Computed values

Calculations on a gain peak (mostly the umbrella of CH3 bonded to Si) in the infrared difference spectrum (after less before, reacting groups only, field normal to the surface, 20 cm-1 line width) of the step SiMe3Cl → SiMe3* + Cl* on unpassivated Si(100) reconstructed into asymmetric dimers with p(2×2) periodicity (1.2 nm² cell) with r²SCAN+rVV10 (remark: not checked against measurements; the product may have lower forms) yield an infrared intensity gained (per cell, as that of one line of the same height) of 5.1 km/mol.

With r²SCAN+rVV10, we obtain for a gain peak (mostly the C-H stretch of CH bonded to two C and Ru) in the infrared difference spectrum (after less before, reacting groups only, field normal to the surface, 20 cm-1 line width) of the step O-H* + Ru(EtCp)(dmpd) → O-Ru(dmpd)* + EtCpH (dmpd = 2,4-dimethylpentadienyl) on hydroxylated α-cristobalite SiO2(101) (single silanols, 4.9 OH/nm²) (1.6 nm² cell) (remark: not checked against measurements; the product may have lower forms) an infrared intensity gained (per cell, as that of one line of the same height) of 8.7 km/mol.